1. Sn2Ir2La [I4/mmm, #139]: GGA-PBEsol formation energy -0.50 eV/atom
2. CdLi2SiTe4 [I-42m, #121]: GGA-PBEsol computed smallest valence-to-conduction band gap at the same k-point 1.246 eV